{"compound": "gaseous SnCl2(NH3)", "method": "PBE0-D3(BJ)", "molecular dipole [D]": 5.49, "HOMO level [eV]": -7.21, "theoretical HOMO-LUMO separation [eV]": 5.79, "zero-point vibrational energy (ZPVE) [kJ mol⁻¹]": 105.6, "S°(298 K) [J/(mol K)]": 367, "harmonic ν̃ of the most intense IR band [cm^-1]": 1166}
{"compound": "gaseous SiF(OSiH3)", "system": "name: fluoro(siloxo)silicon", "method": "ωB97M-V without VV10//ωB97X-D3(BJ)", "μ_tot [D]": 0.81}
{"compound": "gaseous Rh(C2H4)2(HCOO)", "method": "ωB97X-D3(BJ)", "μ_tot [D]": 1.79}
{"compound": "gaseous Ti(NH2NH)F3", "method": "ωB97X-D3(BJ)", "μ_tot [D]": 5.40}
{"compound": "gaseous IrCp(N2)", "system": "name: (cyclopentadienyl)(dinitrogen)iridium", "method": "ωB97M-V without VV10//ωB97X-D3(BJ)", "μ_tot [D]": 1.62}
{"compound": "gaseous CrCl4", "method": "PBE0-D3(BJ)", "molecular dipole [D]": 0.00, "HOMO level [eV]": -8.91, "theoretical HOMO-LUMO separation [eV]": 4.27, "zero-point vibrational energy (ZPVE) [kJ mol⁻¹]": 15.1, "S°(298 K) [J/(mol K)]": 360, "harmonic ν̃ of the most intense IR band [cm^-1]": 500}
{"compound": "gaseous SnCl3(NHtBu)", "method": "PBE0-D3(BJ)", "molecular dipole [D]": 3.54, "HOMO level [eV]": -7.62, "theoretical HOMO-LUMO separation [eV]": 5.37, "zero-point vibrational energy (ZPVE) [kJ mol⁻¹]": 372.1, "S°(298 K) [J/(mol K)]": 488, "harmonic ν̃ of the most intense IR band [cm^-1]": 1247}
{"compound": "an isolated pair of neutral Li and Au atoms", "system": "lowest electronic state found, positive if the Au end is positive", "method": "scalar-relativistic r2SCAN", "dipole moment at a separation of 0.4 Å [D]": -2.14, "dipole moment at a separation of 0.45 Å [D]": -2.06, "dipole moment at a separation of 0.5 Å [D]": -1.99, "dipole moment at a separation of 0.6 Å [D]": -2.06, "dipole moment at a separation of 0.7 Å [D]": -2.59, "dipole moment at a separation of 0.8 Å [D]": -3.58}
{"compound": "gaseous triplet Ru(SiH3)2Cl2(CO)2", "method": "ωB97X-D3(BJ)", "remark": "a species has a lower, rearranged form; a species is a high-lying triplet, not what would really form", "μ_tot [D]": 0.00}
{"compound": "gaseous Cr(C6H6)2", "method": "PBE0-D3(BJ)", "molecular dipole [D]": 0.00, "HOMO level [eV]": -4.62, "theoretical HOMO-LUMO separation [eV]": 4.39, "zero-point vibrational energy (ZPVE) [kJ mol⁻¹]": 540.4, "S°(298 K) [J/(mol K)]": 377, "harmonic ν̃ of the most intense IR band [cm^-1]": 478}
{"compound": "gaseous RuCp(dmpd)", "system": "dmpd: 2,4-dimethylpentadienyl", "method": "PBE0-D3(BJ)", "molecular dipole [D]": 1.22, "HOMO level [eV]": -5.73, "theoretical HOMO-LUMO separation [eV]": 5.50, "zero-point vibrational energy (ZPVE) [kJ mol⁻¹]": 646.4, "S°(298 K) [J/(mol K)]": 462, "harmonic ν̃ of the most intense IR band [cm^-1]": 3132}
{"compound": "gaseous Mo(NH2)3", "system": "name: triamidomolybdenum", "method": "ωB97M-V without VV10//ωB97X-D3(BJ)", "μ_tot [D]": 0.00}